DFT results

Q: What does r²SCAN give for Zn-site Sn (Sn_Zn) in stannite-type CZGSe (1 out of 4)?
A: The lattice constant a is 5.687 Å, the cell length c is 11.14 Å, the average distance from the dopant site to its 4 nearest neighbors is 2.795 Å and the atomic volume change ΔΩ/Ω_0 is 3.438 %.

Task: estimate the GGA-PBEsol result for tetragonal Ir3RhCo4Al8 (space group P4/mmm, no. 123).
Answer: near-Fermi-level density of states (DOS, window half-width ≈ 0.4 eV) 0.367 states/eV per atom, spin polarization P close to the Fermi level 7.91 %, maximum spin magnetic moment on a single atom 0.287 Bohr magnetons and mixing enthalpy with respect to P4/mmm RhCoAl2 and P4/mmm IrCoAl2 -4.806 meV per atom

Task: estimate the rVV10 result for monoclinic V2MoSe6 (space group C2/m, no. 12).
Answer: minimum optical phonon frequency ω_min at the Γ point (imaginary modes negative) 67.12 1/cm

Q: What does r2SCAN+D3(BJ) give for O-site F (F_O) (site 4 of 6) in monoclinic VO3 (space group C2/m, no. 12) (1 out of 24) (remark: doubtful: it includes the strain energy of another functional's geometry)?
A: The energy of substitution is -0.61 eV.

Task: estimate the r2SCAN+D3(BJ) result for Te-site Bi (Bi_Te) (site 1 of 4) in monoclinic In7GaTe4Se4 (space group Pm, no. 6) (1 out of 8).
Answer: lattice constant a 7.136 Å, unit cell dimension b 4.111 Å, cell length c 17.51 Å, average distance from the dopant site to its 3 nearest neighbors 2.914 Å and atomic volume change ΔΩ/Ω_0 -0.139 %

Task: estimate the optB86b-vdW result for As-site Bi (Bi_As) (site 3 of 6) in monoclinic InGa7P2As6 (space group Cm, no. 8) (1 out of 12).
Answer: calculated HOMO-LUMO gap 0.044 eV

Task: estimate the r²SCAN result for neutral Cd on the Zn site (Cd_Zn) (site 5 of 5) in rhombohedral Cd3Zn5Te8 (space group R3m, no. 160) (supercell size: 48 atoms, reference: pure elements).
Answer: formation energy E_f -0.02 eV

Task: estimate the vdW-DF3-opt1 result for Zr6AlCrO2 (space group Amm2).
Answer: near-Fermi-level density of states (DOS, window half-width ≈ 0.4 eV) 0.740 states/eV per atom

Q: What does r²SCAN give for Ga substituting for Si (site 1 of 9) in SnGe6Si9 (space group Pm) (1 in 18)?
A: The lattice constant a is 6.820 Å, the unit cell dimension b is 3.937 Å, the cell length c is 13.08 Å, the average distance from the dopant site to its 4 nearest neighbors is 2.408 Å and the atomic volume change ΔΩ/Ω_0 is 0.276 %.

Q: What does HSE give for monoclinic Sr2GdRuO6 (space group P2_1/c, no. 14) (remark: not the ground state)?
A: The calculated largest E_g near the Fermi energy is 2.240 eV, the calculated HOMO-LUMO gap is 2.240 eV and the maximum spin magnetic moment on a single atom is 6.839 Bohr magnetons.

Q: What does r²SCAN give for N-site As (As_N) (site 3 of 5) in orthorhombic Hf3Zr3CN5 (space group Pmm2, no. 25) (1 out of 10) (remark: doubtful)?
A: The energy of substitution is 4.50 eV.

Task: estimate the GGA-PBEsol result for Ti-site Ta (Ta_Ti) in orthorhombic AgCrTiS4 (space group I2_12_12_1, no. 24) (1 out of 4) (remark: doubtful: the moment doesn't fit the electron count, so bands are partly filled on this k-mesh).
Answer: net μ_spin per cell 11.44 Bohr magnetons and maximum spin magnetic moment on a single atom 2.671 Bohr magnetons